{"formula": "TiAgCu4", "sg": "F-43m", "xc": "vdW-DF", "density of states within about 0.2 eV of the Fermi level [states/eV per atom]": 0.710}
{"formula": "IrPd3", "sg": "I4/mmm", "xc": "DFT-PBEsol", "density of states within about 0.2 eV of the Fermi level [states/eV per atom]": 1.633, "mean Fermi velocity [10⁵ m/s]": 2.715, "Drude plasma energy (mean over directions) [eV]": 5.480, "Drude plasma energy (in the basal plane) [eV]": 6.084, "Drude plasma energy (along c) [eV]": 4.008, "resistivity times mean free path, ρλ (mean over directions) [10⁻¹⁶ Ω m²]": 6.227}
{"formula": "CaPd2Zn2", "sg": "I4/mmm", "xc": "r2SCAN+SOC", "density of states within about 0.2 eV of the Fermi level [states/eV per atom]": 0.324}
{"formula": "NiCu", "sg": "Amm2", "case": "on the lattice of RhCu", "xc": "DFT-r2SCAN", "density of states within about 0.2 eV of the Fermi level [states/eV per atom]": 1.038, "spin polarisation near the Fermi level [%]": -63.24, "largest spin moment on one atom [μB]": 0.643, "Drude plasma energy (mean over directions) [eV]": 5.030, "resistivity times mean free path, ρλ (mean over directions) [10⁻¹⁶ Ω m²]": 9.648}
{"formula": "Ge (germanium)", "sg": "P-62m", "xc": "DFT-PBEsol", "density of states within about 0.2 eV of the Fermi level [states/eV per atom]": 0.478}
{"formula": "NbBSe", "sg": "R-3m", "case": "+0.75% uniaxial strain along [1-100]", "xc": "HISS+SOC", "density of states within about 0.2 eV of the Fermi level [states/eV per atom]": 0.155}
{"formula": "ZrTiNi2Ge4", "sg": "P4mm", "case": "at 10 GPa", "xc": "PBEsol+SOC", "density of states within about 0.2 eV of the Fermi level [states/eV per atom]": 0.665}
{"formula": "SnHf3CGe3", "sg": "P3m1", "case": "in the SnPb3CGe3 lattice", "xc": "MS-B86bl", "density of states within about 0.2 eV of the Fermi level [states/eV per atom]": 0.277}
{"formula": "Ti3TaN", "sg": "Pm-3m", "xc": "N12", "density of states within about 0.2 eV of the Fermi level [states/eV per atom]": 0.578, "shear modulus (Hill average) [GPa]": 86.63, "Young's modulus (Hill average) [GPa]": 225.3, "elastic constant C11 [GPa]": 280.2, "elastic constant C12 [GPa]": 141.8, "elastic constant C44 [GPa]": 100.7}
{"formula": "Cd4Zn2Al", "sg": "I4/mmm", "xc": "DFT-r2SCAN", "density of states within about 0.2 eV of the Fermi level [states/eV per atom]": 0.341}
{"formula": "Ti2Te", "sg": "P63/mmc", "xc": "DFT-HSE06", "density of states within about 0.2 eV of the Fermi level [states/eV per atom]": 0.481}
{"formula": "YPdP", "sg": "P63/mmc", "case": "+2% biaxial strain in the (0001) plane", "xc": "HISS", "remark": "doubtful: the k-mesh, or the interpolation on it, may be too coarse", "density of states within about 0.2 eV of the Fermi level [states/eV per atom]": 0.221}
{"formula": "La2InGe", "sg": "Amm2", "xc": "r2SCAN+SOC", "density of states within about 0.2 eV of the Fermi level [states/eV per atom]": 0.939, "mean Fermi velocity [10⁵ m/s]": 2.374}
{"formula": "Cd2Zn3Al", "sg": "R-3m", "xc": "DFT-HSE06", "density of states within about 0.2 eV of the Fermi level [states/eV per atom]": 0.286}
{"formula": "LaMo2Ge2C", "sg": "P4/mmm", "xc": "LDA (VWN)", "density of states within about 0.2 eV of the Fermi level [states/eV per atom]": 0.556}
{"formula": "Fe4Al3", "sg": "I4/mmm", "case": "uniaxial [001] strain of +4.5%, laterally clamped", "xc": "DFT-r2SCAN", "density of states within about 0.2 eV of the Fermi level [states/eV per atom]": 0.486, "spin polarisation near the Fermi level [%]": -30.05, "largest spin moment on one atom [μB]": 2.702, "energy relative to the unstrained cell [meV/atom]": 13.76, "uniaxial stress, positive in tension [GPa]": 7.284}
{"formula": "Mg6LaZr", "sg": "P4/mmm", "xc": "DFT (LDA)", "density of states within about 0.2 eV of the Fermi level [states/eV per atom]": 0.585}
{"formula": "Cr3Cu2", "sg": "I4/mmm", "case": "at 4 GPa", "xc": "PBEsol+SOC", "remark": "doubtful", "density of states within about 0.2 eV of the Fermi level [states/eV per atom]": 0.688, "largest spin moment on one atom [μB]": 2.275, "largest orbital moment on one atom, in size [μB]": 0.012}
{"formula": "RuPt3", "sg": "Pmmm", "case": "in the RuIr3 lattice", "xc": "BEEF-vdW", "density of states within about 0.2 eV of the Fermi level [states/eV per atom]": 1.318}
{"formula": "TaMoCo4", "sg": "F-43m", "xc": "r2SCAN+rVV10", "remark": "doubtful: a missing or small moment may come from starting with too little spin, or none", "density of states within about 0.2 eV of the Fermi level [states/eV per atom]": 1.617}
{"formula": "ZnGeN2 (zinc germanium dinitride)", "sg": "P63/mmc", "xc": "DFT-r2SCAN", "remark": "doubtful", "density of states within about 0.2 eV of the Fermi level [states/eV per atom]": 0.123}
{"formula": "NbS (niobium(II) sulfide)", "sg": "P-6m2", "case": "-1% isotropic strain within the (10-10) plane", "xc": "WC+SOC", "density of states within about 0.2 eV of the Fermi level [states/eV per atom]": 0.620, "mean Fermi velocity [10⁵ m/s]": 5.608}
{"formula": "L12 HfIr3", "case": "strained +2.25% in shear between [001] and [110]", "xc": "DFT-r2SCAN", "density of states within about 0.2 eV of the Fermi level [states/eV per atom]": 0.665, "mean Fermi velocity [10⁵ m/s]": 5.058, "energy relative to the unstrained cell [meV/atom]": 5.421, "shear stress [GPa]": 5.014}
{"formula": "Sc4Au3In", "sg": "R-3m", "case": "at 1.5 GPa", "xc": "rMS-RPBEl", "density of states within about 0.2 eV of the Fermi level [states/eV per atom]": 0.650}
{"formula": "Mg4LaY", "sg": "F-43m", "case": "ε_biax = -4.5% in the (110) plane, all other strains zero", "xc": "DFT-PBEsol", "density of states within about 0.2 eV of the Fermi level [states/eV per atom]": 0.966, "energy relative to the unstrained cell [meV/atom]": 34.80, "mean in-plane stress, positive in tension [GPa]": -5.226}
{"formula": "Ti7Cr", "sg": "Cmmm", "xc": "DFT-HSE06", "density of states within about 0.2 eV of the Fermi level [states/eV per atom]": 0.834}
{"formula": "MAX-phase Zr2InN", "case": "+0.75% uniaxial deformation along [0001]", "xc": "DFT-HSE06", "density of states within about 0.2 eV of the Fermi level [states/eV per atom]": 0.334, "energy relative to the unstrained cell [meV/atom]": 0.583, "uniaxial stress, positive in tension [GPa]": 1.267}
{"formula": "Pt2Zn2Si", "sg": "P-3m1", "case": "in the Pt2Zn2Ge lattice", "xc": "DFT-r2SCAN", "density of states within about 0.2 eV of the Fermi level [states/eV per atom]": 0.314, "Drude plasma energy (mean over directions) [eV]": 6.420, "Drude plasma energy (in the basal plane) [eV]": 6.983, "Drude plasma energy (along c) [eV]": 5.110, "resistivity times mean free path, ρλ (mean over directions) [10⁻¹⁶ Ω m²]": 11.08, "resistivity times mean free path, ρλ (in the basal plane) [10⁻¹⁶ Ω m²]": 9.705}
{"formula": "W2B3", "sg": "Imm2", "xc": "DFT-r2SCAN", "density of states within about 0.2 eV of the Fermi level [states/eV per atom]": 0.252}
{"formula": "AgSn4", "sg": "Ccce", "xc": "r2SCAN+D3(BJ)+SOC", "density of states within about 0.2 eV of the Fermi level [states/eV per atom]": 0.439}
{"formula": "BaAu", "sg": "R-3m", "case": "in the BaIr lattice", "xc": "DFT-HSE06", "remark": "doubtful", "density of states within about 0.2 eV of the Fermi level [states/eV per atom]": 0.612, "mean Fermi velocity [10⁵ m/s]": 2.822}
{"formula": "Nb5Ru", "sg": "P4/mmm", "case": "-0.8% uniaxial deformation along [100]", "xc": "r2SCAN+rVV10", "density of states within about 0.2 eV of the Fermi level [states/eV per atom]": 0.755}